Simulation summary

Q: What does PBE0-D3(BJ) on r2SCAN+rVV10 geometries give for the reaction Hf-O + NH3 → Hf-NH2 + H-O of one molecule with one Hf-O bond in HfAl2O5 with an amorphous structure (one bond chosen for product stability, 1.96 Å long, coordination 6 O at the attacked Hf and 2 Hf at the leaving O, angle at that O 139°) (remark: a learned potential made the glass)?
A: The theoretical gap of the cell at Γ (before the molecule comes) is 6.58 eV, the theoretical gap of the cell at Γ (with the molecule beside it, before it reacts) is 6.05 eV and the theoretical gap of the cell at Γ (in the product) is 6.68 eV.

Task: estimate the DFT-HSE06 result for Mo on Zn's site in wurtzite ZnO [P63mc] (charge +3, spin 1/2, about Cs symmetry, nucleus: O with 1 Mo at 1.96 Å and 3 Zn at 2.09 to 2.13 Å, 1.96 Å from the atom with the most spin).
Answer: principal ¹⁷O hyperfine value (smallest in size) 7.01 MHz, principal ¹⁷O hyperfine value (middle in size) 9.21 MHz, principal ¹⁷O hyperfine value (largest in size) -22.6 MHz and core-polarization part of the isotropic ¹⁷O hyperfine coupling 6.01 MHz